Computed values

The V_Ga–V_N complex in α-gallium mononitride (charge +3, spin 3/2, about Cs symmetry, nucleus: Ga with 4 N at 1.94 to 1.95 Å, 3.51 Å from the atom with the most spin, mean of 2 alike) was studied in HSE06 hybrid DFT (remark: a state with opposed spins is lower; the ground state is unsure; the isotropic part lacks core polarization), where its ⁶⁹Ga A-tensor eigenvalue of least magnitude equals -2.65 MHz, its intermediate-magnitude principal value of the ⁶⁹Ga hyperfine tensor equals -3.17 MHz and its gallium-69 hyperfine parameter along the principal axis of strongest coupling equals -3.32 MHz.
Within HSE06 hybrid DFT, the N_O–V_O complex in beta-gallium sesquioxide (charge +2, spin 1/2, on the O site with 4 Ga at a mean 2.01 Å and the O site with 3 Ga at a mean 1.87 Å, about C1 symmetry, nucleus: Ga with 4 O at 1.85 to 2.08 Å and 1 N at 1.93 Å, 1.93 Å from the atom with the most spin) (remark: the isotropic part lacks core polarization) is found to have a ⁶⁹Ga A-tensor eigenvalue of least magnitude of -119 MHz, an intermediate-magnitude principal value of the ⁶⁹Ga hyperfine tensor of -128 MHz and a gallium-69 hyperfine parameter along the principal axis of strongest coupling of -132 MHz.